the reaction Rh(EtCp)(chd)* → Rh(cyclo[C(CHCH3)CHCHCHCH])(chd)* + H* on Rh(211) precovered with 7.3 CO per nm² (1.78 nm² cell, chd: 1,3-cyclohexadiene) was studied in harmonic transition-state theory on optB88-vdW//rev-vdW-DF2 (remark: the same calculation in rev-vdW-DF2 missed its lab check on clean surfaces' barriers; may be too fast, as any rise to the separated fragments isn't counted), where its log10(k1/s⁻¹), forward step, T = 200 °C equals 5.3, its log10(k1/s⁻¹), forward step, T = 300 °C equals 6.6, its log10(k1/s⁻¹), forward step, T = 400 °C equals 7.4 and its log10 γ (reaction probability per gas-phase collision with the surface, no blocking by the layer, 300 °C) equals 0.0.
Within harmonic transition-state theory on optB88-vdW//rev-vdW-DF2, the reaction HCOOH* → COOH* + H* on Ru(0001) precovered with 1.3 cod per nm² (1.59 nm² cell, cod: 1,5-cyclooctadiene) (remark: the same calculation in rev-vdW-DF2 missed its lab check on clean surfaces' barriers) is found to have a log10(k1/s⁻¹), forward step, T = 200 °C of 9.1, a log10(k1/s⁻¹), forward step, T = 300 °C of 9.7, a log10(k1/s⁻¹), forward step, T = 400 °C of 10.1 and a log10 of the reverse rate coefficient in s⁻¹ per surface site at 300 °C, for unit coverages of the reacting species of 1.6.
Within harmonic transition-state theory on r2SCAN+rVV10//rev-vdW-DF2, the reaction CH3CCH* → CH2CCH* + H* on Al-terminated NiAl(100) (remark: the same calculation in rev-vdW-DF2 missed its lab check on barriers) is found to have a log10(k1/s⁻¹), forward step, T = 200 °C of 2.7, a log10(k1/s⁻¹), forward step, T = 300 °C of 4.5, a log10(k1/s⁻¹), forward step, T = 400 °C of 5.7, a log10 of the reverse rate coefficient in s⁻¹ per surface site at 300 °C, for unit coverages of the reacting species of 0.2 and a log10 of the reactive sticking probability at 300 °C of 0.0.
Within harmonic transition-state theory on RPBE//rev-vdW-DF2, CH3OH* → CH3O* + H* on Ir(111) precovered with 1.9 hfac nm⁻² (1.61 nm² cell, hfac: hexafluoroacetylacetonate) (remark: the barrier may be too high, as the path starts above the reactants' lowest state; the reactant is unbound in this method, so this means little) is found to have a log10(k1/s⁻¹), forward step, T = 200 °C of 1.9, a log10(k1/s⁻¹), forward step, T = 300 °C of 3.8 and a log10(k1/s⁻¹), forward step, T = 400 °C of 5.2.